According to r2SCAN on HSE06 geometries, a nearest-neighbor Zn<sub>Ga</sub>–Hf<sub>In</sub> pair in InGaZnO<sub>4</sub> (No. 10) (Ga and Zn ordered in rows, charge +1, spin 1/2, on the In site with 6 O at a mean 2.19 Å, about Cs symmetry, nucleus: Zn with 4 O at 1.96 to 1.99 Å, part of the defect, 2.64 Å from the atom with the most spin) (remark: the isotropic part lacks core polarization) has an a<sub>iso</sub>(⁶⁷Zn) of -12.5 MHz and a ⁶⁷Zn dipolar hyperfine coupling T (A∥ = a<sub>iso</sub> + 2T) of 2.36 MHz.